Computed values

According to DD-RSH-CAM, the point defect Ag_i in quartz-type GeO2 (remark: this charge state isn't settled) has a nearest-neighbor Ag-O distance (charge state +4) of 2.07 Å, a nearest-neighbor Ag-O distance (charge state +3) of 2.12 Å, a nearest-neighbor Ag-O distance (charge state +2) of 2.03 Å, a nearest-neighbor Ag-O distance (charge state +1) of 2.21 Å and a nearest-neighbor Ag-O distance (charge state 0) of 2.24 Å.
At the DD-RSH-CAM level, interstitial Ag in YAG (Y3Al5O12) [Ia-3d] (remark: this charge state isn't settled) shows a nearest-neighbor Ag-O distance (charge state +4) of 1.89 Å, a nearest-neighbor Ag-O distance (charge state +3) of 1.84 Å, a nearest-neighbor Ag-O distance (charge state +2) of 1.91 Å and a nearest-neighbor Ag-O distance (charge state +1) of 2.03 Å.
At the DD-RSH-CAM level, the point defect Ag_Li in ferroelectric LiO3Ta shows a nearest-neighbor Ag-O distance (charge state +4) of 1.96 Å, a displacement of Ag from the lattice site in charge state +4 of 0.32 Å, a nearest-neighbor Ag-O distance (charge state +3) of 1.99 Å, a displacement of Ag from the lattice site in charge state +3 of 0.26 Å, a nearest-neighbor Ag-O distance (charge state +2) of 2.15 Å and a displacement of Ag from the lattice site in charge state +2 of 0.16 Å.